Calculated properties

crystal & symmetry & system & functional & remark & result \\
\hline
a-InGaZnO (In:Ga:Zn = 1:1:2) & - & O atom (bonded to 3 In and 1 Zn; to 2 In and 1 Zn without the defect; 3.18 Å from the defect) at an O vacancy holding one H (charge -1; as H on metal; the missing O was bonded to 1 In, 1 Ga and 2 Zn; nearest metals Zn at 1.9 Å, Zn at 1.9 Å, In at 2.5 Å, Ga at 2.9 Å and In at 3.4 Å) & r2SCAN & such values missed their lab check; a learned potential made the glass; it may ionize in a larger cell; metals trap two of the electrons, and in HSE06 such forms are almost never as stable as charge +1; includes a lasting rearrangement of the glass & nuclear quadrupole coupling constant C_Q of ¹⁷O 1.40 MHz; asymmetry parameter of the nuclear quadrupole interaction 0.36 \\
Ni3Si & Pm-3m & O trapped at a vacancy of Si & PBEsol on rescaled r2SCAN geometries & not checked against measurements & common logarithm of the vacancy content per matrix atom that puts half of the O in O–vacancy complexes at 100 °C -22.7; common logarithm of the vacancy content per matrix atom that puts half of the O in O–vacancy complexes at 400 °C -13.0; common logarithm of the vacancy content per matrix atom that puts half of the O in O–vacancy complexes at 800 °C -8.6 \\
gaseous MoCp(allyl)(CO)2 & - & name: (allyl)dicarbonyl(cyclopentadienyl)molybdenum & ωB97X-D3(BJ) & - & Hirshfeld charge on Mo 0.38 e; Hirshfeld fragment charge of Cp -0.02 e; net Hirshfeld charge on the allyl ligand -0.10 e; Hirshfeld group charge per coordinated carbonyl -0.13 e \\
β-Si$_{3}$N$_{4}$(0001) with surface group densities of 6.0 nm⁻² for OH and 6.0 nm⁻² for NH & - & etch step (*N)2(*NH)SiF + HF(g) + H2O(g) → (*N)2SiF2···*NH2 + H2O(g) (HF adding across the Si-N back bond (to *NH), with H2O as the proton's relay), 1.50 nm² supercell & r2SCAN+rVV10 & this method missed its lab check on barriers; a higher saddle may lie on the way; a lower path may exist; the surface is metastable, as it has a lower form & barrier height ΔE‡ above the adsorbed pre-reaction complex 1.57 eV; relative TS energy (separated reactants = 0) 0.38 eV; reverse barrier from the adsorbed products 0.72 eV \\
pristine Cu(111) & - & reaction TaCl5 → TaCl4* + Cl* at a full inhibitor layer of aniline (bound by aniline → C6H6N* + ½ H2; 5.4 per nm²), 1.48 nm² surface unit cell & r2SCAN+rVV10 & not checked against measurements; a surface atom is drawn up, over an unknown barrier; from a constrained structure, not a true saddle; its electronic state is in doubt & E$_{TS}$ − E(separated reactants) 2.20 eV; barrier height measured from the adsorbed state 2.59 eV; change in transition-state energy on inhibition, inhibited minus uninhibited, most favourable site on each surface 3.61 eV \\
decomposition of adsorbed SiOC(CH$_{3}$)(CHC(CH$_{3}$)(O)) to adsorbed acetylacetonate and adsorbed atomic silicon on the (111) surface of nickel & - & acac: acetylacetonate & RPBE//rev-vdW-DF2 & not checked against measurements & surface reaction energy ΔE, each adsorbate in its own cell 0.40 eV \\
Ti2Ni-type Hf$_{2}$Rh & - & DFT-r2SCAN optimised crystal structure & r2SCAN + Boltzmann transport with a constant mean free path & this method missed its lab check; the mean Hall coefficient's sign depends on the scattering that is assumed; may not be converged; the bands' parts of the mean Hall coefficient nearly cancel, so unequal scattering could change even its sign & ordinary R$_{H}$ at 295 K (low-field limit, negative if electron-like) -0.731 ×10⁻¹⁰ m³/C \\
amorphous Al2O3 with 7.2 OH per nm² & - & C atom (bonded to H and 2 C) of intact adsorbed acetylacetone (enol), coverage 0.90 per nm² & r2SCAN+rVV10 & one small patch, and a learned potential made the glass; the surface is metastable, as it has a lower form & C–H bond length 1.08 angstrom; d$_{min}$(C–C) 1.38 angstrom; longest C-C bond distance 1.41 angstrom; height h above the top non-H atom of the adsorbate-free slab 0.8 angstrom \\
W(NtBu)2(NMe2)2 adsorbed on Si0.5Ge0.5(100)-(2×1), with one H on each dimer atom & - & coverage 0.41 × 10¹⁴ cm⁻², molecular state & r2SCAN+rVV10 & one random arrangement of the alloy & Bader charge on the adsorbate (net, positive for electron loss) -0.02 e; change in vacuum level on adsorption -0.05 eV \\
reaction BH$_{2}$(PH$_{3}$)(g) + e⁻ → BH(PH$_{3}$)⁺(g) + H⁻(g) + e⁻ & - & - & CCSD(T)//ωB97X-D3(BJ) & not checked against measurements & E$_{th}$ (thermochemical, 0 K) 10.46 eV \\
gas-phase dissociative electron attachment e⁻ + tBuBr → CH3CBr(CH2)CH3 + H⁻ & - & parent molecule: tert-butyl bromide & ωB97M-V//ωB97X-D3(BJ) & not checked against measurements & E$_{th}$ (thermochemical, 0 K) 3.46 eV \\
O-deficient site (V_O) with 2 H added, close to the a-HfO$_{2}$/a-InGaZn$_{4}$O$_{7}$ interface & - & at a depth of 1.8 Å in amorphous InGaZn$_{4}$O$_{7}$ from interface 1 & HSE06 & one site in one model; a lower structure may be missing; the passivant doesn't stay bonded at the defect; not checked against measurements & passivation energy gain relative to 2 free H atoms (positive = bound), for the Fermi level at E$_{V}$ in a-InGaZn$_{4}$O$_{7}$ 10.54 eV; E$_{bind}$(2 H) referenced to free atoms, positive for binding, at E$_{F}$ = midgap of a-InGaZn$_{4}$O$_{7}$ 8.06 eV; binding energy against dissociation into 2 free H atoms (positive = bound), at E$_{F}$ = E$_{C}$ of amorphous InGaZn$_{4}$O$_{7}$ 5.59 eV \\
aqueous-phase reaction [Pd(H$_{2}$O)$_{4}$]²⁺ + C$_{2}$H$_{7}$NO → [Pd(C$_{2}$H$_{7}$NO)(H$_{2}$O)$_{2}$]²⁺ + 2 H$_{2}$O & - & ligand, in any protonation state: ethanolamine & PBE0-D3(BJ)/SMD//B3LYP-D4 with 12 explicit outer waters & the same calculation in ωB97M-V/SMD missed its lab check; the method's mean absolute error on like measurements is 2.2 log units; a structure keeps a stray imaginary mode & log10 of the association constant at 25 °C 11.6 \\
a free-standing (112) film of 8 cation layers cut from tetragonal (P42/nmc) HfO2 & - & indexed on a 3.6 × 3.6 × 5.2 Å cell, at +1.5% biaxial strain, bare & r2SCAN+rVV10 & not checked against measurements; it may have no barrier to the lower form; only metastable & mean cation q$_{Bader}$ (cation layer 7 from the higher-E$_{vac}$ face) 2.68 e; mean cation q$_{Bader}$ (cation layer 8 from the higher-E$_{vac}$ face) 2.56 e \\
aqueous reaction Si(NHSiH$_{3}$)(NH$_{2}$)$_{2}$-NH$_{2}$ + OH⁻ (Si–N scission, SiN_x cluster model) & - & 3 added explicit waters, c(etchant) = 1 mol/L, along the associative path & LC-ωPBE-D3(BJ)/SMD//B3LYP-D4 & this method missed its lab check; ωB97M-V's Si-N barriers are far below those from measured etch rates & activation free energy at 25 °C (largest rise from the reactants or any earlier minimum) 66.5 kJ mol⁻¹; log10 of the reaction rate per bond in 1/s from the Eyring equation at 25 °C with 1 M etchant 1.1 \\
amorphous InGaO_x (In/Ga = 1/1) & - & O atom (neighbours In at 2.04 Å (which has 3 O), In at 2.07 Å (5 O), In at 2.10 Å (6 O); 2.98 Å from the defect) at an O vacancy holding one H (charge 0; as H on metal; the missing O was bonded to 1 In and 2 Ga; nearest metals In at 1.6 Å, Ga at 2.0 Å, Ga at 2.7 Å, Ga at 3.5 Å and In at 3.7 Å) & LAK on r2SCAN geometries & a learned potential made the glass; this form is never the stable one in HSE06 & atomic s spin population ρ$_{s}$ in the PAW sphere 0.005 electrons; p-orbital spin population in the atom's PAW sphere 0.063 electrons \\
Be-Hf co-doped wurtzite AlN with 12.5% Be and 12.5% Hf on the cation sites & - & cell and ions relaxed to zero stress, single Al$_{36}$Be$_{6}$Hf$_{6}$N$_{48}$ SQS cell & HSE06 & not checked against measurements & lattice parameter a 3.157 angstrom; c lattice parameter 4.901 angstrom \\
the gas-phase dissociation ZrCl4(NMe3) → ZrCl4 + NMe3 & - & - & PBE0-D3(BJ)//ωB97X-D3(BJ) & not checked against measurements & bond dissociation energy at 0 K 0.99 eV \\
aqueous-phase reaction between H$_{2}$O$_{2}$ and SiH(OH)(SiH$_{3}$)(OSiH$_{3}$) forming H$_{2}$O and Si(OH)$_{2}$(SiH$_{3}$)(OSiH$_{3}$) & - & pure water as a continuum only, non-dissociated solutes at 1 mol/L & r2SCAN-D4/SMD//B3LYP-D4 & checked against only a few measurements & reaction free energy at 25 °C -446.5 kJ mol⁻¹ \\
stack of α-In2Se3-type Ga2Se3 (fourfold side down), α-In2Se3-type Ga2Se3 (fourfold side down) and α-In2Se3-type Ga2Se3 (fourfold side up) (bottom to top) in AbBcA BaAcB AcBbA stacking & - & stacking sequence read from the bottom up, capital letters denote anions & optB86b-vdW & not checked against measurements; rough, as the gap is nearly or fully closed & absolute VBM position (referenced to the vacuum above) -4.983 eV; E$_{CBM}$ − E$_{vac}$ (top side) -4.923 eV \\
polar orthorhombic (Pca21) ZrO2 with Gd on 6.25% of the cation sites and compensating vacancies on 1.56% of the O sites & - & (111) film at +1% biaxial strain, one quasi-random Zr30Gd2O63 cell, uniform polarization reversal with oxygen crossing the cation planes, through Pbcm & LDA & not checked against measurements & energy barrier for polarization reversal 154.2 meV per formula unit; energy difference between the reversed and initial states at fixed dopant positions 7.5 meV per formula unit; P$_{s}$ along c (ΔP/2) 69.3 μC cm⁻² \\
Mo(cyclo[CCHCHCHCH])Cp adsorbed on Mo(321) & - & - & optB88-vdW//rev-vdW-DF2 & the same calculation in rev-vdW-DF2 missed its lab check & E$_{f}$ [reference phases: Mo(s), CH$_{4}$(g), H$_{2}$(g)] 7.69 eV \\
amorphous silicon oxyfluoride (SiOF) whose F atomic fraction is 7% (represented by Si$_{36}$F$_{8}$O$_{68}$) & - & one NH3 molecule, lowest-energy interstitial site of one cell, centre 2.38 Å from the nearest pristine host atom, shortest contact with the host N···Si 1.99 Å & PBE0-D3(BJ) on r2SCAN+rVV10 geometries & not checked against measurements; the glass is a bond-switching model & energy of solution from the gas phase (negative if energetically favourable) -0.64 eV \\
reaction MoCl(OH)(g) + e⁻ → Mo(OH)⁺(g) + Cl⁻(g) + e⁻ & - & - & PBE0-D3(BJ)//ωB97X-D3(BJ) & not checked against measurements & E$_{th}$ (thermochemical, 0 K) 8.26 eV \\
dissociation step Zn(C$_{2}$H$_{5}$)(a) → Zn(a) + C$_{2}$H$_{5}$(a) on rhodium (111) & - & - & rev-vdW-DF2 & this method puts whole depositions too far uphill & surface reaction energy ΔE, each adsorbate in its own cell -0.15 eV \\
aqueous etch step in which H2O cleaves the Si-Si bond of Si(GeH$_{3}$)$_{2}$(OH)-SiH$_{3}$ (cluster model of SiGe) & - & neat H₂O, direct path not via an adduct, 3 added explicit H₂O & r2SCAN-D4/SMD//B3LYP-D4 & this method missed its lab check & Gibbs free energy of the reactant complex relative to the separated reactants at 25 °C 9.7 kJ mol⁻¹; free energy of the first transition state (Si–O bond formation, Si–Si bond breaking and hydrogen transfer) with respect to the isolated reactants at 25 °C 102.7 kJ mol⁻¹; ΔG(INT) relative to isolated reactants (bond cleaved, new group on central atom, T = 25 °C) 85.4 kJ mol⁻¹; Gibbs energy ΔG of transition state 2 (transfer of hydrogen) relative to the infinitely separated reactants at 25 °C 81.6 kJ mol⁻¹; relative free energy of the product complex (PC) at 25 °C, with the sum of the isolated reactants set to zero -67.1 kJ mol⁻¹ \\
wurtzite GaN & P63mc & Na on Ga's site, charge -2, no free-carrier scattering, 1e20 defects/cm³ & HSE06 (partly with r2SCAN force constants) + T-matrix and Boltzmann transport & the same calculation in r2SCAN missed its lab check on dopants that give free carriers; the defect's scattering is probably a little low & average defect scattering rate of 1 THz phonons from the force-constant difference alone 0.11 ns⁻¹; average defect scattering rate of 1.5 THz phonons from the force-constant difference alone 0.60 ns⁻¹; average defect scattering rate of 2 THz phonons from the force-constant difference alone 2.2 ns⁻¹; average defect scattering rate of 3 THz phonons from the force-constant difference alone 38 ns⁻¹; average defect scattering rate of 4 THz phonons from the force-constant difference alone 96 ns⁻¹; average defect scattering rate of 6 THz phonons from the force-constant difference alone 60 ns⁻¹ \\
Pca2_1 ZrO$_{2}$ (111) slab in vacuum (5 cation layers) & - & polar c axis, 1 O adsorbed as peroxide per 46 Å² cell on each surface & r2SCAN on r2SCAN+rVV10 geometries & not checked against measurements; it may have no barrier to the lower form; only metastable & vacuum level of the positively polarized surface relative to the negatively polarized surface -1.89 eV \\
short-circuited metal-insulator-metal stack of hexagonal wurtzite AlN(0001) with SrO-terminated SrVO$_{3}$(001) on both sides & - & 8 cation planes thick, cubic perovskite SrVO3 strained to fit the film, single domain & r2SCAN+rVV10 & not checked against measurements; an electrode reconstructed; an interface reacted; a band edge is near the Fermi level in r2SCAN+rVV10, so carriers may spill into the film & out-of-plane polarization P$_{z}$ of the film's central structure, evaluated at zero field with the nonpolar layered hexagonal phase as the reference 119.3 μC cm⁻² \\
the reactant complex of the gas-phase insertion NbCl5 + SiH2 → Nb(SiH2Cl)Cl4 & - & singlet & ωB97M-V//ωB97X-D3(BJ) & not checked against measurements & H$_{rel}$ (298 K, separated reactants as zero) -112.0 kJ mol⁻¹ \\
the reaction Al(CH3CH(CH2)CH3)2* + RhCl(PF3)2* → Al(CH3CH(CH2)CH3)2Cl* + Rh(PF3)2* on Al/Rh-terminated RhAl(110) & - & - & harmonic transition-state theory on RPBE//rev-vdW-DF2 & an adsorbate has partly split; no saddle, as the path falls straight to the products & log10(k$_{rev}$/s⁻¹) at 300 °C, per site at unit coverages 5.8 \\
gas-phase reaction TiCp(OMe)3 + HF → TiCpF(OMe)2 + MeOH & - & - & ωB97M(2)//PBE0-D3(BJ) & not checked against measurements & enthalpy change of the reaction at 298 K -45.0 kJ mol⁻¹ \\